First-principles data

crystal & case & method & remark & CTL (-1/-2) referenced to the VBM of single-layer WS$_{2}$ [eV] & (-1/-2) CTL below the CBM of monolayer WS$_{2}$ [eV] & thermodynamic transition level ε(-1/-2) relative to the valence band maximum of amorphous HfO$_{2}$ [eV] & depth of the (-1/-2) defect level below the conduction band edge of amorphous HfO$_{2}$ [eV] \\
\hline
near-interfacial O_i defect in the a-HfO$_{2}$/single-layer WS$_{2}$ heterostructure & 0.1 Å into the monolayer WS2 from interface 1, bonded to 1 S at charge 0, bonded to 1 H + 1 Hf at charge -2 & HSE06+D3(BJ) & one site in one model; a metastable level; the defect moves or rebonds away from this site; this method missed its lab check & 0.30 & 1.77 & 1.56 & 4.00 \\